formula  system  theory  remark  result
Os + Au system (two neutral atoms in free space)  lowest potential curve found, separated-atom asymptote set to zero  scalar-relativistic ωB97M-V  not checked against measurements  pair potential V(r) at r = 1 Å 324.2 eV; pair potential V(r) at r = 1.1 Å 200.8 eV
an isolated pair of neutral P and Nb atoms  lowest electronic state found, relative to the separate atoms  scalar-relativistic LDA  not checked against measurements  pair potential V(r) at r = 1.1 Å 66.95 eV; pair potential V(r) at r = 1.2 Å 41.28 eV; pair potential V(r) at r = 1.3 Å 25.15 eV; pair potential V(r) at r = 1.4 Å 14.70 eV; pair potential V(r) at r = 1.5 Å 7.255 eV; pair potential V(r) at r = 1.6 Å 2.200 eV
Fe + Tl system (two neutral atoms in free space)  lowest potential curve found, separated-atom asymptote set to zero  scalar-relativistic PBE0  not checked against measurements; lacks spin-orbit coupling, which matters here  pair potential V(r) at r = 1.6 Å 14.74 eV; pair potential V(r) at r = 1.8 Å 5.759 eV; pair potential V(r) at r = 2 Å 1.591 eV; pair potential V(r) at r = 2.2 Å -0.238 eV; pair potential V(r) at r = 2.4 Å -0.964 eV
C + Mg system (two neutral atoms in free space)  lowest potential curve found, separated-atom asymptote set to zero  scalar-relativistic r2SCAN  not checked against measurements  pair potential V(r) at r = 0.7 Å 76.49 eV; pair potential V(r) at r = 0.8 Å 49.63 eV; pair potential V(r) at r = 0.9 Å 33.75 eV; pair potential V(r) at r = 1 Å 23.68 eV; pair potential V(r) at r = 1.1 Å 16.64 eV; pair potential V(r) at r = 1.2 Å 11.30 eV